Computed values

[PET-OMAD-S (machine-learned potential)] CRuTiV [P-3m1]: elastic stiffness c44 = 34.99 GPa
[PET-OMat-S+D3(BJ) (machine-learned potential)] SnSb2Se2Te2 [R3m]: elastic stiffness c44 = 26.43 GPa
[PET-MAD-S 1.6 (machine-learned potential)] Sn3GeSi4C8 [R3m]: elastic stiffness c44 = 114.8 GPa, ω_max(Γ) of the simulation cell = 851.2 cm-1, energy relative to the composition-weighted average of SnSiC2 and GeSiC2 in their R3m forms = 16.45 meV per atom
[Stillinger-Weber (force field)] Cd2SSe [P-4m2]: elastic stiffness c44 = 40.78 GPa, Poisson's ratio (Hill) = 0.240, longitudinal sound speed in the polycrystalline material = 4.447 km/s, transverse acoustic velocity v_T in polycrystalline form = 2.600 km/s, Debye temperature from elastic constants = 288.9 K
[PET-MAD-S 1.6 (machine-learned potential)] As4Be3La2 [P-6m2]: elastic stiffness c44 = 17.56 GPa, ω_max(Γ) of the simulation cell = 638.6 cm-1
[PET-OMat-S (machine-learned potential)] As2B5N3 [R3m]: elastic stiffness c44 = 120.7 GPa
[PET-OMAD-S (machine-learned potential)] Al7MoPt3W [P312]: elastic stiffness c44 = 67.77 GPa, Poisson's ratio (Hill) = 0.300
[DFT-PBEsol] Ni2AuSn [Fm-3m]: elastic stiffness c44 = 75.37 GPa
[PET-OMat-S (machine-learned potential)] GeN8Si3Zr2 [R-3m]: elastic stiffness c44 = 62.50 GPa, ω_max(Γ) of the simulation cell = 897.1 cm-1, energy relative to the composition-weighted average of Ge3Si3N8 and Zr3Si3N8 in their R-3m forms = 51.91 meV per atom, Poisson's ratio (Hill) = 0.366, longitudinal sound speed in the polycrystalline material = 7.926 km/s, transverse acoustic velocity v_T in polycrystalline form = 3.639 km/s
[PET-OMAD-S+D3(BJ) (machine-learned potential)] InN2Sc [P4/mmm]: elastic stiffness c44 = 124.3 GPa, Poisson's ratio (Hill) = 0.237, longitudinal sound speed in the polycrystalline material = 7.420 km/s, transverse acoustic velocity v_T in polycrystalline form = 4.356 km/s, Debye temperature from elastic constants = 634.5 K
[DFT-PBE] AlAs4In4P [R3m]: elastic stiffness c44 = 25.09 GPa, Poisson's ratio (Hill) = 0.274, empirically estimated Vickers hardness = 4.283 GPa, longitudinal sound speed in the polycrystalline material = 4.315 km/s, transverse acoustic velocity v_T in polycrystalline form = 2.407 km/s, Debye temperature from elastic constants = 263.7 K
[PET-OMAD-S (machine-learned potential)] Al2C4Nb3Ti3 [P3m1]: elastic stiffness c44 = 126.0 GPa, Poisson's ratio (Hill) = 0.220
[EAM (force field)] Co4Fe5Ni [P4/mmm]: elastic stiffness c44 = 123.7 GPa
[PET-OMAD-S (machine-learned potential)] N6Nb3TaV2 [P-62m]: elastic stiffness c44 = 196.8 GPa, Poisson's ratio (Hill) = 0.226, longitudinal sound speed in the polycrystalline material = 8.013 km/s, transverse acoustic velocity v_T in polycrystalline form = 4.766 km/s, Debye temperature from elastic constants = 730.2 K
[PET-OMAD-S (machine-learned potential)] Ti3Mo3C4Si2 [P3m1]: elastic stiffness c44 = 164.0 GPa
[PET-OMat-S (machine-learned potential)] In2N5Sc2Y [R3m]: elastic stiffness c44 = 77.29 GPa, Poisson's ratio (Hill) = 0.264
[GFN1-xTB (tight binding)] AsGa6N5 [P3m1]: elastic stiffness c44 = 27.12 GPa, Poisson's ratio (Hill) = 0.304
[PET-OMat-S (machine-learned potential)] AsFe2Ni2P [R-3m]: elastic stiffness c44 = 74.96 GPa
[MACE-MPA-0 (machine-learned potential)] Al2BiO6Ti [R3]: elastic stiffness c44 = 54.71 GPa, ω_max(Γ) of the simulation cell = 682.6 cm-1
[DFT-PBE] MoSi4W [P4/nmm]: elastic stiffness c44 = 195.7 GPa
[SevenNet-0 (machine-learned potential)] Bi4SeTe2 [R-3m]: elastic stiffness c44 = 6.30 GPa, Poisson's ratio (Hill) = 0.358, longitudinal sound speed in the polycrystalline material = 2.091 km/s, transverse acoustic velocity v_T in polycrystalline form = 0.983 km/s, Debye temperature from elastic constants = 101.0 K
[PET-OMat-S (machine-learned potential)] InO3V [R32]: elastic stiffness c44 = 58.39 GPa
[SevenNet-l3i5+D3(BJ) (machine-learned potential)] In2TeSe [P63mc]: elastic stiffness c44 = 7.12 GPa, Poisson's ratio (Hill) = 0.340
[DFT-PBE] beta-trigermanium tetranitride [P6_3/m]: elastic stiffness c44 = 65.67 GPa
[PET-OMAD-S (machine-learned potential)] AlGaRu2 [P4/mmm]: elastic stiffness c44 = 117.9 GPa, Poisson's ratio (Hill) = 0.301, longitudinal sound speed in the polycrystalline material = 5.966 km/s, transverse acoustic velocity v_T in polycrystalline form = 3.184 km/s, Debye temperature from elastic constants = 447.5 K
[CHGNet 0.3.0 (machine-learned potential)] Ca3CoO6Ti [R-3c]: elastic stiffness c44 = 43.33 GPa, ω_max(Γ) of the simulation cell = 603.5 cm-1, Poisson's ratio (Hill) = 0.307, longitudinal sound speed in the polycrystalline material = 6.425 km/s, transverse acoustic velocity v_T in polycrystalline form = 3.392 km/s, Debye temperature from elastic constants = 488.9 K
[SevenNet-l3i5 (machine-learned potential)] Sn2Si3Ge5 [R3m]: elastic stiffness c44 = 25.21 GPa, Poisson's ratio (Hill) = 0.316, empirically estimated Vickers hardness = 4.116 GPa
[PET-OMat-S (machine-learned potential)] As3GaIn4P2 [R3m]: elastic stiffness c44 = 25.80 GPa, Poisson's ratio (Hill) = 0.273, empirically estimated Vickers hardness = 4.310 GPa, longitudinal sound speed in the polycrystalline material = 4.284 km/s, transverse acoustic velocity v_T in polycrystalline form = 2.396 km/s, Debye temperature from elastic constants = 263.9 K
[MACE-MPA-0 (machine-learned potential)] HfN2Zr [P-6m2]: elastic stiffness c44 = 126.8 GPa, Poisson's ratio (Hill) = 0.248, longitudinal sound speed in the polycrystalline material = 6.589 km/s, transverse acoustic velocity v_T in polycrystalline form = 3.812 km/s, Debye temperature from elastic constants = 550.9 K
[PET-MAD-S 1.6 (machine-learned potential)] CuAu-type CGSe: elastic stiffness c44 = 39.94 GPa, Poisson's ratio (Hill) = 0.308, longitudinal sound speed in the polycrystalline material = 4.316 km/s, transverse acoustic velocity v_T in polycrystalline form = 2.273 km/s, Debye temperature from elastic constants = 270.6 K [experiment: CuGaSe2 (chalcopyrite, I-42d): Debye temperature = 275 K]
[MACE-MPA-0 (machine-learned potential)] Ag2FeNi3O8 [R-3m]: elastic stiffness c44 = 26.68 GPa, ω_max(Γ) of the simulation cell = 520.7 cm-1, Poisson's ratio (Hill) = 0.395, longitudinal sound speed in the polycrystalline material = 5.441 km/s, transverse acoustic velocity v_T in polycrystalline form = 2.268 km/s, Debye temperature from elastic constants = 338.4 K
[MACE-MPA-0 (machine-learned potential)] LiNa2O4Sb [P-6m2]: elastic stiffness c44 = 33.17 GPa, Poisson's ratio (Hill) = 0.385